Computed values

| Formula | Symmetry | System | Theory | Remark | Result |
|---|---|---|---|---|---|
| tungstenite (tungsten disulphide) | P63/mmc, No. 194 | complex of H in an interstitial position and a vacancy on the W sublattice, 2H polytype, at the measured lattice, charge -2, Cs symmetry, atom: the defect's H, with 1 S as neighbours | DFT (r2SCAN) | - | ωE (stiffest axis, all other atoms clamped) 2527 cm-1; single-atom vibrational frequency along the axis of intermediate stiffness with all other atoms frozen 697 cm-1; Einstein wavenumber along the softest principal axis (all other atoms fixed) 678 cm-1 |
| HZO | Pc, No. 7 | Cr dopant on a Hf site, polar orthorhombic phase, Hf and Zr in alternate (001) planes, charge 0, spin 1, about C1 symmetry, nucleus: Cr with 6 O at 1.79 to 2.15 Å, part of the defect and with the most spin | PBEsol on HSE06 geometries | not checked against measurements | CQ(⁵³Cr) 22.0 MHz |
| gaseous NbHEt4 | - | name: tetraethylhydridoniobium | B2GP-PLYP-D3(BJ)//ωB97X-D3(BJ) | not checked against measurements | ionisation energy (vertical) 8.40 eV; adiabatic ionisation potential (AIP) for forming the rearranged cation 5.79 eV; vertical electron affinity (VEA) -0.07 eV; AEA 0.74 eV; vertical detachment energy (VDE) of the anion 1.12 eV |
| (2×1)-reconstructed Si(100) surface with each dimer atom capped by one Br | - | reacted InMe3 (split into C2H6BrIn (with Br from the slab, with no bond to the surface) and CH3 (on Si)), surface coverage 0.85 nm⁻² | r²SCAN on r²SCAN+rVV10 geometries | other products may be lower | vacuum level (VL) shift due to the adsorbate, referenced to the adsorbate-free surface 0.11 eV |
| AlH3 adsorbed on Pt(111) | - | - | r²SCAN+rVV10//rev-vdW-DF2 | the same calculation in rev-vdW-DF2 missed its lab check on binding energies | free energy of adsorption with harmonic vibrational contributions at 200 °C and 10 Pa -2.99 eV; free energy of adsorption with harmonic vibrational contributions at 300 °C and 10 Pa -2.75 eV; free energy of adsorption with harmonic vibrational contributions at 400 °C and 10 Pa -2.51 eV |
| hexagonal molybdenum phosphide | P-6m2, No. 187 | Cl in an interstitial position, most favorable position, Cl surrounded by 3 Mo and 6 P atoms, supplied by HCl decomposition with H2 evolution | DFT (r2SCAN) | not checked against measurements | solution energy without ZPE correction 7.39 eV; dissolution energy including zero-point vibrational energy 7.42 eV |
| bond cleavage in CH2NH* to yield CH2* and NH* on the Si-terminated HfSi(210) slab (bulk cell with b < c < a) | - | - | harmonic transition-state theory on rev-vdW-DF2 | this method missed its lab check on barriers | log10 of the forward rate coefficient in s⁻¹ at 200 °C 1.5; log10 of the forward rate coefficient in s⁻¹ at 300 °C 3.7; log10 of the forward rate coefficient in s⁻¹ at 400 °C 5.2; log10 of the reverse rate constant in s⁻¹ at 300 °C, per site at unit coverages -7.1; common logarithm of the reaction probability per molecule striking the surface from the gas at 300 °C 0.0 |
| baddeleyite-type hafnium dioxide | - | Br dopant on an O site, net charge -1, at the O lattice position having 3 Hf atoms 2.04 to 2.14 Å away | DFT (r2SCAN) | such values missed their lab check, which had only other elements; the frozen core may make Hf's shifts 10 to 20% too large | hafnium 4f initial-state core-level shift (CLS) in binding energy with respect to the pristine crystal, for the one atom with the lower value among 2 inequivalent types 2.5 Å from the center of the defect -1.09 eV; initial-state Hf 4f core-level shift (CLS, binding-energy scale) from pristine bulk for one atom in the shell 2.5 Å from the defect center, higher in value of the shell's 2 site classes 0.03 eV; initial-state Hf 4f BE shift vs. pristine bulk (one atom, 2.7 Å from defect center) 0.17 eV; initial-state Hf 4f BE shift vs. pristine bulk (one atom, 3.1 Å from defect center) -0.05 eV; initial-state Hf 4f BE shift vs. pristine bulk (one atom, 3.3 Å from defect center) 0.00 eV; initial-state Hf 4f BE shift vs. pristine bulk (one atom, 4.5 Å from defect center) -0.32 eV |